Relaxed structures from a DFT study of Ir(CH2CHCHCH2)Cp adsorbed on Ir(111) precovered with 1.9 (Cp) per nm²

They can include metastable forms and reference structures, such as a clean host or a free molecule. Learned potentials proposed many of the starting structures, and made any amorphous part.

A slab (C24H26Ir151), relaxed in rev-vdW-DF2 with the first 100 atoms held:
201
Lattice="13.643 0 0 -6.8215 11.8152 0 0 0 32.5" pbc="T T F"
Ir 1.364 0.788 6
Ir 4.093 0.788 6
Ir 6.821 0.788 6
Ir 9.55 0.788 6
Ir 12.279 0.788 6
Ir 0 3.151 6
Ir 2.729 3.151 6
Ir 5.457 3.151 6
Ir 8.186 3.151 6
Ir 10.914 3.151 6
Ir -1.364 5.514 6
Ir 1.364 5.514 6
Ir 4.093 5.514 6
Ir 6.822 5.514 6
Ir 9.55 5.514 6
Ir -2.729 7.877 6
Ir 0 7.877 6
Ir 2.729 7.877 6
Ir 5.457 7.877 6
Ir 8.186 7.877 6
Ir -4.093 10.24 6
Ir -1.364 10.24 6
Ir 1.364 10.24 6
Ir 4.093 10.24 6
Ir 6.822 10.24 6
Ir 0 0 8.228
Ir 2.729 0 8.228
Ir 5.457 0 8.228
Ir 8.186 0 8.228
Ir 10.914 0 8.228
Ir -1.364 2.363 8.228
Ir 1.364 2.363 8.228
Ir 4.093 2.363 8.228
Ir 6.822 2.363 8.228
Ir 9.55 2.363 8.228
Ir -2.729 4.726 8.228
Ir 0 4.726 8.228
Ir 2.729 4.726 8.228
Ir 5.457 4.726 8.228
Ir 8.186 4.726 8.228
Ir -4.093 7.089 8.228
Ir -1.364 7.089 8.228
Ir 1.364 7.089 8.228
Ir 4.093 7.089 8.228
Ir 6.821 7.089 8.228
Ir -5.457 9.452 8.228
Ir -2.729 9.452 8.228
Ir 0 9.452 8.228
Ir 2.729 9.452 8.228
Ir 5.457 9.452 8.228
Ir 0 1.575 10.456
Ir 2.729 1.575 10.456
Ir 5.457 1.575 10.456
Ir 8.186 1.575 10.456
Ir 10.914 1.575 10.456
Ir -1.364 3.938 10.456
Ir 1.364 3.938 10.456
Ir 4.093 3.938 10.456
Ir 6.822 3.938 10.456
Ir 9.55 3.938 10.456
Ir -2.729 6.301 10.456
Ir 0 6.301 10.456
Ir 2.729 6.301 10.456
Ir 5.457 6.301 10.456
Ir 8.186 6.301 10.456
Ir -4.093 8.665 10.456
Ir -1.364 8.665 10.456
Ir 1.364 8.665 10.456
Ir 4.093 8.665 10.456
Ir 6.821 8.665 10.456
Ir -5.457 11.027 10.456
Ir -2.729 11.027 10.456
Ir 0 11.027 10.456
Ir 2.729 11.027 10.456
Ir 5.457 11.027 10.456
Ir 1.364 0.788 12.684
Ir 4.093 0.788 12.684
Ir 6.821 0.788 12.684
Ir 9.55 0.788 12.684
Ir 12.279 0.788 12.684
Ir 0 3.151 12.684
Ir 2.729 3.151 12.684
Ir 5.457 3.151 12.684
Ir 8.186 3.151 12.684
Ir 10.914 3.151 12.684
Ir -1.364 5.514 12.684
Ir 1.364 5.514 12.684
Ir 4.093 5.514 12.684
Ir 6.822 5.514 12.684
Ir 9.55 5.514 12.684
Ir -2.729 7.877 12.684
Ir 0 7.877 12.684
Ir 2.729 7.877 12.684
Ir 5.457 7.877 12.684
Ir 8.186 7.877 12.684
Ir -4.093 10.24 12.684
Ir -1.364 10.24 12.684
Ir 1.364 10.24 12.684
Ir 4.093 10.24 12.684
Ir 6.822 10.24 12.684
Ir 5.455 0.01 14.905
Ir 8.18 0.012 14.901
Ir 4.106 2.349 14.918
Ir -1.363 2.364 14.893
Ir 1.367 2.364 14.894
Ir 6.819 2.359 14.915
Ir 9.532 2.351 14.909
Ir -2.73 4.729 14.891
Ir 0.004 4.745 14.906
Ir 2.73 4.742 14.91
Ir 5.46 4.721 14.902
Ir 8.178 4.721 14.903
Ir -4.097 7.098 14.904
Ir -1.354 7.08 14.906
Ir 1.366 7.085 14.913
Ir 4.085 7.076 14.916
Ir 6.819 7.103 14.916
Ir -2.736 9.45 14.903
Ir 0.003 9.45 14.904
Ir 2.724 9.445 14.902
Ir 5.469 9.442 14.909
Ir 8.183 9.45 14.915
Ir -6.806 11.8 14.901
Ir -4.102 11.807 14.908
Ir 4.091 11.811 14.892
Ir 1.355 3.902 17.049
Ir -0.005 11.001 17.045
Ir 5.427 11.049 17.046
Ir -0.004 1.594 17.069
Ir 2.706 1.589 17.075
Ir 10.93 1.57 17.069
Ir -1.382 3.927 17.075
Ir 4.076 3.945 17.054
Ir 9.582 3.952 17.056
Ir -2.736 6.286 17.068
Ir 5.457 6.287 17.074
Ir 8.191 6.274 17.062
Ir -1.385 8.678 17.051
Ir 1.373 8.701 17.145
Ir 4.104 8.677 17.052
Ir -2.72 11.028 17.052
Ir 2.751 11.031 17.067
Ir 6.82 3.96 17.154
Ir -4.07 8.648 17.157
Ir 5.427 1.569 17.271
Ir 8.218 1.571 17.273
Ir -0.028 6.298 17.269
Ir 2.751 6.294 17.279
Ir 6.806 8.644 17.275
Ir -5.455 11.057 17.272
C 6.805 3.357 19.2
C 1.401 8.124 19.191
C -4.586 8.947 19.202
C 6.077 1.073 19.309
C 7.566 1.085 19.312
C 5.625 2.439 19.274
C 7.997 2.455 19.279
C 2.086 5.83 19.321
C 0.596 5.866 19.319
C 0.196 7.246 19.267
C 2.563 7.185 19.277
C 7.675 8.378 19.28
C 6.713 9.447 19.316
C -4.78 10.429 19.279
C -6.184 10.736 19.317
H 5.511 0.248 19.743
H 8.145 0.269 19.748
H 4.668 2.769 19.681
H 8.95 2.798 19.687
H -2.354 6.147 19.714
H 7.494 7.383 19.69
H 3.525 7.5 19.686
H -0.749 7.623 19.659
H -4.008 11.087 19.681
H 6.794 4.242 19.849
H 2.637 4.997 19.76
H 9.069 5.02 19.793
H -0.005 5.076 19.773
H -3.82 8.499 19.847
H 1.419 9.015 19.832
H 5.718 9.368 19.754
H -6.605 11.642 19.757
H 10.888 1.488 19.863
H -0.387 2.746 19.859
C 11.383 1.897 20.746
C -0.999 2.564 20.743
C 9.575 5.259 20.735
C -2.798 5.919 20.692
Ir 11.073 4.001 21.592
H -1.071 6.354 21.933
C 9.147 4.814 22.039
C -2.125 6.062 21.96
C 10.9 1.865 22.096
C -0.7 2.947 22.093
H 8.306 4.114 22.069
H 9.965 1.419 22.426
H 0.193 3.474 22.421
H -2.666 6.469 22.821
H 9.163 5.507 22.887
C 11.882 2.485 22.951
H 11.84 2.566 24.032

A slab (C24H26Ir151), relaxed in rev-vdW-DF2 with the first 100 atoms held:
201
Lattice="13.643 0 0 -6.8215 11.8152 0 0 0 32.5" pbc="T T F"
Ir 1.364 0.788 6
Ir 4.093 0.788 6
Ir 6.821 0.788 6
Ir 9.55 0.788 6
Ir 12.279 0.788 6
Ir 0 3.151 6
Ir 2.729 3.151 6
Ir 5.457 3.151 6
Ir 8.186 3.151 6
Ir 10.914 3.151 6
Ir -1.364 5.514 6
Ir 1.364 5.514 6
Ir 4.093 5.514 6
Ir 6.822 5.514 6
Ir 9.55 5.514 6
Ir -2.729 7.877 6
Ir 0 7.877 6
Ir 2.729 7.877 6
Ir 5.457 7.877 6
Ir 8.186 7.877 6
Ir -4.093 10.24 6
Ir -1.364 10.24 6
Ir 1.364 10.24 6
Ir 4.093 10.24 6
Ir 6.822 10.24 6
Ir 0 0 8.228
Ir 2.729 0 8.228
Ir 5.457 0 8.228
Ir 8.186 0 8.228
Ir 10.914 0 8.228
Ir -1.364 2.363 8.228
Ir 1.364 2.363 8.228
Ir 4.093 2.363 8.228
Ir 6.822 2.363 8.228
Ir 9.55 2.363 8.228
Ir -2.729 4.726 8.228
Ir 0 4.726 8.228
Ir 2.729 4.726 8.228
Ir 5.457 4.726 8.228
Ir 8.186 4.726 8.228
Ir -4.093 7.089 8.228
Ir -1.364 7.089 8.228
Ir 1.364 7.089 8.228
Ir 4.093 7.089 8.228
Ir 6.821 7.089 8.228
Ir -5.457 9.452 8.228
Ir -2.729 9.452 8.228
Ir 0 9.452 8.228
Ir 2.729 9.452 8.228
Ir 5.457 9.452 8.228
Ir 0 1.575 10.456
Ir 2.729 1.575 10.456
Ir 5.457 1.575 10.456
Ir 8.186 1.575 10.456
Ir 10.914 1.575 10.456
Ir -1.364 3.938 10.456
Ir 1.364 3.938 10.456
Ir 4.093 3.938 10.456
Ir 6.822 3.938 10.456
Ir 9.55 3.938 10.456
Ir -2.729 6.301 10.456
Ir 0 6.301 10.456
Ir 2.729 6.301 10.456
Ir 5.457 6.301 10.456
Ir 8.186 6.301 10.456
Ir -4.093 8.665 10.456
Ir -1.364 8.665 10.456
Ir 1.364 8.665 10.456
Ir 4.093 8.665 10.456
Ir 6.821 8.665 10.456
Ir -5.457 11.027 10.456
Ir -2.729 11.027 10.456
Ir 0 11.027 10.456
Ir 2.729 11.027 10.456
Ir 5.457 11.027 10.456
Ir 1.364 0.788 12.684
Ir 4.093 0.788 12.684
Ir 6.821 0.788 12.684
Ir 9.55 0.788 12.684
Ir 12.279 0.788 12.684
Ir 0 3.151 12.684
Ir 2.729 3.151 12.684
Ir 5.457 3.151 12.684
Ir 8.186 3.151 12.684
Ir 10.914 3.151 12.684
Ir -1.364 5.514 12.684
Ir 1.364 5.514 12.684
Ir 4.093 5.514 12.684
Ir 6.822 5.514 12.684
Ir 9.55 5.514 12.684
Ir -2.729 7.877 12.684
Ir 0 7.877 12.684
Ir 2.729 7.877 12.684
Ir 5.457 7.877 12.684
Ir 8.186 7.877 12.684
Ir -4.093 10.24 12.684
Ir -1.364 10.24 12.684
Ir 1.364 10.24 12.684
Ir 4.093 10.24 12.684
Ir 6.822 10.24 12.684
Ir 2.725 0.002 14.913
Ir 8.187 -0.001 14.916
Ir 9.533 2.347 14.903
Ir 1.386 2.352 14.907
Ir 4.081 2.361 14.918
Ir 6.833 2.354 14.915
Ir 12.278 2.356 14.899
Ir -2.729 4.725 14.885
Ir 0.009 4.727 14.884
Ir 2.736 4.741 14.905
Ir 5.454 4.74 14.906
Ir 8.181 4.723 14.883
Ir -4.095 7.096 14.893
Ir -1.364 7.096 14.894
Ir 1.381 7.083 14.915
Ir 4.093 7.087 14.914
Ir 6.806 7.08 14.913
Ir 5.452 9.449 14.9
Ir -5.464 9.47 14.917
Ir -2.726 9.466 14.899
Ir 0.007 9.463 14.899
Ir 2.739 9.461 14.934
Ir -6.81 11.806 14.91
Ir -1.363 11.811 14.918
Ir 4.076 11.802 14.909
Ir -0.034 1.602 17.049
Ir 5.457 1.617 17.039
Ir 10.945 1.601 17.047
Ir 4.093 3.928 17.05
Ir 1.326 8.643 17.04
Ir -1.366 3.942 17.07
Ir 1.333 3.949 17.064
Ir 6.849 3.956 17.065
Ir 9.557 3.964 17.068
Ir -2.731 6.299 17.087
Ir -0.021 6.287 17.074
Ir 8.208 6.289 17.071
Ir -4.086 8.629 17.053
Ir -1.372 8.651 17.073
Ir 4.113 8.675 17.14
Ir 6.84 8.668 17.059
Ir -2.723 11.007 17.144
Ir -0.015 11.008 17.145
Ir 5.456 11.023 17.065
Ir 2.732 1.605 17.273
Ir 8.176 1.619 17.274
Ir 2.695 6.291 17.284
Ir 5.494 6.293 17.28
Ir -5.482 11.009 17.275
Ir 2.743 11.024 17.275
C 4.114 8.091 19.194
C -3.228 11.311 19.192
C 0.48 11.333 19.192
C 9.649 0.013 19.314
C 3.402 0.979 19.271
C 7.498 1 19.27
C 1.997 1.286 19.308
C 8.904 1.303 19.312
C 3.365 5.811 19.315
C 4.855 5.811 19.317
C 2.925 7.182 19.274
C 5.297 7.179 19.277
C -4.611 10.744 19.275
C 1.861 10.764 19.271
C -5.573 11.812 19.312
H 4.172 1.634 19.683
H 6.732 1.661 19.679
H 9.326 2.208 19.749
H 1.973 7.514 19.689
H 6.253 7.518 19.68
H -4.801 9.747 19.677
H 2.038 9.773 19.688
H 1.574 2.189 19.75
H 2.796 4.995 19.763
H 5.429 4.993 19.752
H 4.127 8.974 19.847
H -2.463 10.869 19.844
H -0.281 10.89 19.847
H -6.567 11.73 19.751
H 3.82 11.743 19.756
H 9.816 6.131 20.139
H -1.746 4.394 20.167
C -2.778 6.39 20.249
C -1.682 5.473 20.282
C -2.25 7.711 20.439
H 0.526 5.811 20.507
C -0.477 6.228 20.463
C -0.817 7.629 20.523
H -2.833 8.628 20.459
H -0.127 8.466 20.593
Ir -1.689 6.604 22.26
H 0.439 5.441 23.68
H -3.401 8.358 23.653
C -0.418 6.084 23.897
C -2.553 7.707 23.88
H -1.825 4.347 24.007
C -1.698 5.431 24.035
H 9.794 5.888 23.988
C -2.839 6.301 24.027
H -0.168 6.94 24.531
H -1.798 8.182 24.514

A slab (C24H26Ir151), relaxed in rev-vdW-DF2 with the first 100 atoms held:
201
Lattice="13.643 0 0 -6.8215 11.8152 0 0 0 32.5" pbc="T T F"
Ir 1.364 0.788 6
Ir 4.093 0.788 6
Ir 6.821 0.788 6
Ir 9.55 0.788 6
Ir 12.279 0.788 6
Ir 0 3.151 6
Ir 2.729 3.151 6
Ir 5.457 3.151 6
Ir 8.186 3.151 6
Ir 10.914 3.151 6
Ir -1.364 5.514 6
Ir 1.364 5.514 6
Ir 4.093 5.514 6
Ir 6.822 5.514 6
Ir 9.55 5.514 6
Ir -2.729 7.877 6
Ir 0 7.877 6
Ir 2.729 7.877 6
Ir 5.457 7.877 6
Ir 8.186 7.877 6
Ir -4.093 10.24 6
Ir -1.364 10.24 6
Ir 1.364 10.24 6
Ir 4.093 10.24 6
Ir 6.822 10.24 6
Ir 0 0 8.228
Ir 2.729 0 8.228
Ir 5.457 0 8.228
Ir 8.186 0 8.228
Ir 10.914 0 8.228
Ir -1.364 2.363 8.228
Ir 1.364 2.363 8.228
Ir 4.093 2.363 8.228
Ir 6.822 2.363 8.228
Ir 9.55 2.363 8.228
Ir -2.729 4.726 8.228
Ir 0 4.726 8.228
Ir 2.729 4.726 8.228
Ir 5.457 4.726 8.228
Ir 8.186 4.726 8.228
Ir -4.093 7.089 8.228
Ir -1.364 7.089 8.228
Ir 1.364 7.089 8.228
Ir 4.093 7.089 8.228
Ir 6.821 7.089 8.228
Ir -5.457 9.452 8.228
Ir -2.729 9.452 8.228
Ir 0 9.452 8.228
Ir 2.729 9.452 8.228
Ir 5.457 9.452 8.228
Ir 0 1.575 10.456
Ir 2.729 1.575 10.456
Ir 5.457 1.575 10.456
Ir 8.186 1.575 10.456
Ir 10.914 1.575 10.456
Ir -1.364 3.938 10.456
Ir 1.364 3.938 10.456
Ir 4.093 3.938 10.456
Ir 6.822 3.938 10.456
Ir 9.55 3.938 10.456
Ir -2.729 6.301 10.456
Ir 0 6.301 10.456
Ir 2.729 6.301 10.456
Ir 5.457 6.301 10.456
Ir 8.186 6.301 10.456
Ir -4.093 8.665 10.456
Ir -1.364 8.665 10.456
Ir 1.364 8.665 10.456
Ir 4.093 8.665 10.456
Ir 6.821 8.665 10.456
Ir -5.457 11.027 10.456
Ir -2.729 11.027 10.456
Ir 0 11.027 10.456
Ir 2.729 11.027 10.456
Ir 5.457 11.027 10.456
Ir 1.364 0.788 12.684
Ir 4.093 0.788 12.684
Ir 6.821 0.788 12.684
Ir 9.55 0.788 12.684
Ir 12.279 0.788 12.684
Ir 0 3.151 12.684
Ir 2.729 3.151 12.684
Ir 5.457 3.151 12.684
Ir 8.186 3.151 12.684
Ir 10.914 3.151 12.684
Ir -1.364 5.514 12.684
Ir 1.364 5.514 12.684
Ir 4.093 5.514 12.684
Ir 6.822 5.514 12.684
Ir 9.55 5.514 12.684
Ir -2.729 7.877 12.684
Ir 0 7.877 12.684
Ir 2.729 7.877 12.684
Ir 5.457 7.877 12.684
Ir 8.186 7.877 12.684
Ir -4.093 10.24 12.684
Ir -1.364 10.24 12.684
Ir 1.364 10.24 12.684
Ir 4.093 10.24 12.684
Ir 6.822 10.24 12.684
Ir 5.455 0.01 14.91
Ir 8.184 0.01 14.9
Ir 4.108 2.348 14.918
Ir -1.364 2.365 14.891
Ir 1.369 2.363 14.891
Ir 6.822 2.36 14.913
Ir 9.533 2.351 14.911
Ir -2.73 4.729 14.891
Ir 0.007 4.736 14.899
Ir 2.738 4.743 14.917
Ir 5.462 4.723 14.902
Ir 8.179 4.722 14.906
Ir -4.089 7.108 14.916
Ir -1.357 7.09 14.896
Ir 1.369 7.09 14.913
Ir 4.083 7.082 14.908
Ir 6.826 7.093 14.902
Ir -2.741 9.444 14.91
Ir 2.714 9.442 14.91
Ir 5.462 9.447 14.905
Ir -5.452 9.453 14.912
Ir 0.015 9.451 14.921
Ir -6.801 11.808 14.908
Ir -4.097 11.806 14.9
Ir 4.091 11.812 14.89
Ir 4.114 8.684 17.049
Ir -2.722 11.034 17.046
Ir -0.003 11.011 17.047
Ir -0.005 1.596 17.074
Ir 2.709 1.588 17.069
Ir 10.929 1.574 17.072
Ir -1.372 3.933 17.079
Ir 1.358 3.902 17.055
Ir 4.079 3.944 17.056
Ir 9.587 3.95 17.055
Ir -2.719 6.288 17.07
Ir -0.021 6.278 17.148
Ir 5.471 6.294 17.068
Ir 8.19 6.277 17.063
Ir -1.377 8.668 17.052
Ir 6.792 8.654 17.143
Ir 2.752 11.043 17.066
Ir 5.428 11.05 17.052
Ir 6.827 3.965 17.156
Ir 5.429 1.572 17.274
Ir 8.219 1.573 17.277
Ir 2.751 6.278 17.27
Ir -4.081 8.643 17.282
Ir 1.354 8.689 17.277
Ir -5.473 11.06 17.266
C 6.83 3.361 19.203
C 0.505 6.55 19.197
C 7.28 8.974 19.192
C 6.07 1.086 19.313
C 7.56 1.079 19.316
C 8.011 2.443 19.284
C 5.639 2.458 19.275
C 1.892 5.997 19.271
C 2.843 7.074 19.31
C 0.68 8.033 19.28
C 2.082 8.356 19.315
C 8.652 8.391 19.278
C -4.016 9.446 19.323
C 7.485 10.454 19.269
C -4.75 10.743 19.316
H 4.685 2.804 19.677
H 8.969 2.768 19.695
H 2.088 5 19.673
H 3.841 6.999 19.744
H 8.823 7.398 19.691
H -0.102 8.678 19.686
H 6.719 11.122 19.668
H 5.494 0.271 19.753
H 8.129 0.256 19.75
H -0.12 3.188 19.82
H 9.199 4.953 19.81
H -0.251 6.078 19.835
H -2.378 6.364 19.765
H 6.505 8.536 19.832
H -3.029 9.345 19.779
H 2.496 9.262 19.76
H -4.327 11.649 19.753
H 11.303 1.677 19.892
H 6.831 4.247 19.851
C -0.676 2.93 20.721
C -2.802 6.062 20.733
C 11.787 2.128 20.76
C 9.658 5.253 20.758
Ir -2.363 4.182 21.621
C -2.168 6.278 22.011
H -1.157 6.697 21.998
C 11.356 2.041 22.125
C -0.378 3.341 22.063
H 8.513 3.967 22.076
C 9.267 4.76 22.057
H 0.464 3.96 22.365
H 10.484 1.497 22.483
H 9.192 5.449 22.905
H -2.763 6.613 22.867
C -1.354 2.763 22.952
H -1.369 2.836 24.035

A slab (C24H26Ir151), relaxed in rev-vdW-DF2 with the first 100 atoms held:
201
Lattice="13.643 0 0 -6.8215 11.8152 0 0 0 32.5" pbc="T T F"
Ir 1.364 0.788 6
Ir 4.093 0.788 6
Ir 6.821 0.788 6
Ir 9.55 0.788 6
Ir 12.279 0.788 6
Ir 0 3.151 6
Ir 2.729 3.151 6
Ir 5.457 3.151 6
Ir 8.186 3.151 6
Ir 10.914 3.151 6
Ir -1.364 5.514 6
Ir 1.364 5.514 6
Ir 4.093 5.514 6
Ir 6.822 5.514 6
Ir 9.55 5.514 6
Ir -2.729 7.877 6
Ir 0 7.877 6
Ir 2.729 7.877 6
Ir 5.457 7.877 6
Ir 8.186 7.877 6
Ir -4.093 10.24 6
Ir -1.364 10.24 6
Ir 1.364 10.24 6
Ir 4.093 10.24 6
Ir 6.822 10.24 6
Ir 0 0 8.228
Ir 2.729 0 8.228
Ir 5.457 0 8.228
Ir 8.186 0 8.228
Ir 10.914 0 8.228
Ir -1.364 2.363 8.228
Ir 1.364 2.363 8.228
Ir 4.093 2.363 8.228
Ir 6.822 2.363 8.228
Ir 9.55 2.363 8.228
Ir -2.729 4.726 8.228
Ir 0 4.726 8.228
Ir 2.729 4.726 8.228
Ir 5.457 4.726 8.228
Ir 8.186 4.726 8.228
Ir -4.093 7.089 8.228
Ir -1.364 7.089 8.228
Ir 1.364 7.089 8.228
Ir 4.093 7.089 8.228
Ir 6.821 7.089 8.228
Ir -5.457 9.452 8.228
Ir -2.729 9.452 8.228
Ir 0 9.452 8.228
Ir 2.729 9.452 8.228
Ir 5.457 9.452 8.228
Ir 0 1.575 10.456
Ir 2.729 1.575 10.456
Ir 5.457 1.575 10.456
Ir 8.186 1.575 10.456
Ir 10.914 1.575 10.456
Ir -1.364 3.938 10.456
Ir 1.364 3.938 10.456
Ir 4.093 3.938 10.456
Ir 6.822 3.938 10.456
Ir 9.55 3.938 10.456
Ir -2.729 6.301 10.456
Ir 0 6.301 10.456
Ir 2.729 6.301 10.456
Ir 5.457 6.301 10.456
Ir 8.186 6.301 10.456
Ir -4.093 8.665 10.456
Ir -1.364 8.665 10.456
Ir 1.364 8.665 10.456
Ir 4.093 8.665 10.456
Ir 6.821 8.665 10.456
Ir -5.457 11.027 10.456
Ir -2.729 11.027 10.456
Ir 0 11.027 10.456
Ir 2.729 11.027 10.456
Ir 5.457 11.027 10.456
Ir 1.364 0.788 12.684
Ir 4.093 0.788 12.684
Ir 6.821 0.788 12.684
Ir 9.55 0.788 12.684
Ir 12.279 0.788 12.684
Ir 0 3.151 12.684
Ir 2.729 3.151 12.684
Ir 5.457 3.151 12.684
Ir 8.186 3.151 12.684
Ir 10.914 3.151 12.684
Ir -1.364 5.514 12.684
Ir 1.364 5.514 12.684
Ir 4.093 5.514 12.684
Ir 6.822 5.514 12.684
Ir 9.55 5.514 12.684
Ir -2.729 7.877 12.684
Ir 0 7.877 12.684
Ir 2.729 7.877 12.684
Ir 5.457 7.877 12.684
Ir 8.186 7.877 12.684
Ir -4.093 10.24 12.684
Ir -1.364 10.24 12.684
Ir 1.364 10.24 12.684
Ir 4.093 10.24 12.684
Ir 6.822 10.24 12.684
Ir 0.003 0.012 14.905
Ir 2.724 0.016 14.904
Ir 5.453 0.001 14.888
Ir 8.186 0 14.889
Ir -1.349 2.352 14.915
Ir 1.365 2.361 14.913
Ir 4.074 2.358 14.915
Ir 6.818 2.372 14.892
Ir 9.552 2.37 14.892
Ir -2.721 4.744 14.918
Ir 0.008 4.723 14.9
Ir 2.721 4.732 14.933
Ir 5.452 4.74 14.902
Ir 8.189 4.74 14.897
Ir -4.091 7.091 14.914
Ir -1.376 7.079 14.909
Ir 1.382 7.075 14.909
Ir 4.091 7.089 14.915
Ir 6.819 7.085 14.918
Ir -5.445 9.45 14.92
Ir -2.748 9.441 14.906
Ir -0.001 9.444 14.898
Ir 2.748 9.438 14.904
Ir 5.447 9.443 14.914
Ir 4.102 11.811 14.882
Ir 4.133 3.917 17.044
Ir -1.331 8.693 17.05
Ir 1.334 8.688 17.043
Ir 6.821 8.704 17.041
Ir -5.457 11.016 17.048
Ir 5.475 1.568 17.073
Ir 8.184 1.575 17.082
Ir 10.888 1.561 17.072
Ir -1.382 3.943 17.053
Ir 1.345 3.946 17.145
Ir 6.827 3.927 17.072
Ir 9.543 3.899 17.057
Ir -0.002 6.294 17.062
Ir 5.471 6.287 17.147
Ir 8.178 6.28 17.14
Ir -2.702 11.038 17.062
Ir 0.005 11.03 17.074
Ir 5.428 11.043 17.072
Ir 2.725 11.05 17.063
Ir -0.043 1.566 17.277
Ir 2.759 1.563 17.291
Ir -2.707 6.277 17.277
Ir 2.71 6.299 17.276
Ir -4.098 8.694 17.274
Ir 4.096 8.707 17.281
C 1.346 3.357 19.197
C 4.971 6.606 19.193
C 8.678 6.577 19.191
C 0.589 1.081 19.314
C 2.078 1.072 19.316
C 2.529 2.438 19.28
C 0.157 2.452 19.275
C 3.592 6.035 19.27
C 10.06 6.008 19.275
C -2.62 7.074 19.314
C 2.623 7.097 19.314
C 4.773 8.088 19.275
C 8.871 8.06 19.271
C -3.366 8.364 19.31
C 3.366 8.389 19.316
H 0.009 0.266 19.749
H -0.798 2.797 19.675
H 3.481 2.761 19.706
H 3.419 5.043 19.685
H 10.242 5.01 19.677
H 5.539 8.748 19.686
H 8.103 8.716 19.684
H 2.638 0.25 19.764
H 7.916 6.128 19.84
H 5.732 6.159 19.845
H -1.626 6.991 19.755
H 1.63 7.009 19.758
H -2.943 9.265 19.757
H 2.943 9.289 19.762
H 1.336 4.238 19.852
H 0.171 10.153 20.192
H 2.412 11.709 20.241
C 8.207 0.246 20.303
C 7.805 1.622 20.318
H 8.472 2.48 20.309
C 0.206 11.236 20.273
H 4.853 0.007 20.375
C 5.897 0.311 20.373
C 6.377 1.662 20.37
H 5.769 2.563 20.399
Ir 7.106 0.511 22.194
H 2.729 11.783 23.485
H -2.095 11.76 23.586
C 1.664 11.751 23.727
C -1.02 11.739 23.783
C 6.428 1.185 24.096
C 7.862 1.191 24.066
H 5.872 2.118 24.21
H 8.413 2.129 24.154
H 1.362 10.833 24.24
H -0.688 10.824 24.282
